Computed values

rev-vdW-DF2 gives a neutral B vacancy (V_B) (site 3 of 3) in Mo2Ir3B5 (No. 44) (50-atom cell, from the pure elements) (remark: doubtful: it includes the strain energy of another functional's geometry) an E_f of 2.4 eV.
MACE-MPA-0 (machine-learned potential) gives Fe3Pt2Pd2Ni3 (No. 99) a shear modulus (VRH average) of 75.06 GPa, an E_VRH of 199.4 GPa, a single-crystal elastic constant C11 of 314.8 GPa, a single-crystal elastic constant C12 of 98.11 GPa, a single-crystal elastic constant C13 of 165.8 GPa and a single-crystal elastic constant C33 of 250.2 GPa.
GGA-PBEsol predicts that the LaNi2Zn5 (010) surface (No. 71) (10.8 Å film) has a vacuum work function of 3.9 eV.
HSE06 hybrid DFT gives neutral H in an interstitial position (H_i) in Rh2PdZn3 (No. 123) (24-atom cell, from the pure elements) (remark: doubtful: it includes the strain energy of another functional's geometry) an E_f of 0.1 eV.
r2SCAN meta-GGA gives a slab model of the (110) surface of V2Ga (about 11 Å thick, with Al for the outermost Ga) (remark: doubtful) a vacuum work function of 4.7 eV.
HSE06 hybrid DFT predicts that the MoCoNi2Si5 (100) surface (No. 119) (5.6 Å film) has a calculated band gap of 0.0 eV.
GGA-PBEsol gives a slab model of the (110) surface of LaPtAs (about 7 Å thick (on the ordered crystal's own axes), with Gd for the outermost La) a net spin moment of 0.9 μ_B/atom.
r2SCAN meta-GGA predicts that a F-for-O substitution (F_O) in BaSrHfNbO6 (No. 216) (1 in 24) has a lattice parameter along the a axis of 8.229 angstrom, a ⟨d⟩ from the doped site to its 2 NNs of 2.178 angstrom and a change in average atomic volume of 0.458 %.